{"compound": "orthorhombic Zn₂CdTe₃", "space_group": "C222₁", "system": "+1.5% (100) biaxial strain", "method": "GGA-PBE", "m_e* [m0]": 0.06}
{"compound": "cubic SnPbCs₂Br₆", "space_group": "Fm3̄m", "system": "-0.8% uniaxial strain parallel to [001]", "method": "r²SCAN", "remark": "doubtful: the result may have an error that comes from the set-up or the analysis", "m_e* [m0]": 0.19}
{"compound": "orthorhombic ordered Sn₀.₅Ge₀.₅N", "space_group": "Ima2", "system": "+1% equibiaxial strain in (001), other strain components zero", "method": "GGA-PBE", "remark": "doubtful: the differences between the cells may be largely numerical noise or rounding", "m_e* [m0]": 0.28}
{"compound": "rhombohedral ordered Sc₀.₇₅Al₀.₂₅N", "space_group": "R3̄m", "system": "-1.5% uniaxial strain parallel to [112̄0]", "method": "LAK", "remark": "doubtful", "m_e* [m0]": 0.34}
{"compound": "monoclinic ordered MgSn₀.₅Ge₀.₅N₂", "space_group": "Pc", "method": "GGA-PBE", "m_e* [m0]": 0.21}
{"compound": "orthorhombic Cd₃Pb₂S₄Se", "space_group": "Imm2", "system": "-0.75% (001) biaxial strain", "method": "GGA-PBEsol", "m_e* [m0]": 1.21}
{"compound": "TiSiO4", "space_group": "P21/c", "system": "on the lattice of SnSiO4", "method": "r²SCAN", "remark": "doubtful", "m_e* [m0]": 2.09}
{"compound": "matlockite-type BaFI", "space_group": "P4/nmm", "method": "mBJ", "m_e* [m0]": 0.53}